Computed values

With CHGNet 0.3.0 (machine-learned potential), we obtain for MgCdZnO3 (P3m1) (ε_[1-100] = +1.5%, uniaxial) a V/N of 11.2 Å^3/atom.
Calculations on nickel disilicide (Fm-3m) (-1% equibiaxial strain in (001)) with DFT (PBEsol) yield a density of states N(E) averaged over approximately E_F ± 0.2 eV of 0.296 states/eV per atom, a mean Fermi velocity ⟨v_F⟩ of 6.511 10⁵ m/s, a strain energy per atom of 0.899 meV/atom and an average in-plane stress (σ_xx + σ_yy)/2 (tensile > 0) of -1.238 GPa.
Calculations on cubic BaCl2 (Fm-3m) with PBE+D3(BJ) yield an effective mass of electrons of 0.33 mₑ.
Calculations on chalcopyrite copper gallium diselenide (+2.4% equibiaxial strain in (001)) with r2SCAN meta-GGA yield a lattice strain Δd/d_0 of the (001) planes of -2.850 %.
Calculations on ordered Hf0.25Zr0.75S2 (P-42m) (P = 6 GPa) with DFT (PBE) yield a relative volume change of -5.289 %.
With DFT-LDA, we obtain for Li2ScTa (Pmm2) (+1.5% uniaxial strain along [100]) a mean Fermi velocity ⟨v_F⟩ of 3.341 10⁵ m/s, a strain energy per atom of 0.942 meV/atom and a uniaxial stress σ (positive in tension) of 1.299 GPa.
With DFT (PBEsol), we obtain for Al4P2AsSb (Pmm2) (+1.5% uniaxial strain along [001]) (remark: without LO-TO splitting) an ω_max(Γ) of 396 cm-1.
With PBEsol+D3(BJ), we obtain for ordered In0.5Ga0.5S (R3m) a B_0 of 41 GPa.
Calculations on YNiGa3 (Cmmm) with LAK yield a V/N of 18.8 Å^3/atom.
Calculations on Sn2Si5 (R3m) with PET-OMAD-S (machine-learned potential) yield a V/N of 23.6 Å^3/atom.
Calculations on ZrO2 (P42/nmc) (-1% biaxial strain in the (001) plane) with MACE-MPA-0 (machine-learned potential) yield a strain energy per atom of 3.708 meV/atom and an average in-plane stress (σ_xx + σ_yy)/2 (tensile > 0) of -5.105 GPa.
With DFT (PBEsol), we obtain for TlInSeTe (Ima2) (+1% equibiaxial strain in (010)) an effective mass of electrons of 0.41 mₑ.
Calculations on nickel metavanadate (P-1) with HSE06 hybrid DFT yield a computed band gap of 2.78 eV.
With PBE+U, we obtain for GdRu4P12 (Im-3) a net spin moment of 0.41 μ_B/atom.
With PET-MAD-S 1.6 (machine-learned potential), we obtain for PtCuAl2 (P-3m1) a V/N of 16.2 Å^3/atom.
With DFT (PBEsol), we obtain for Sb2GeO5 (Cmc2_1) (+2.25% [100]/[001] shear strain) a computed smallest direct gap of 2.307 eV.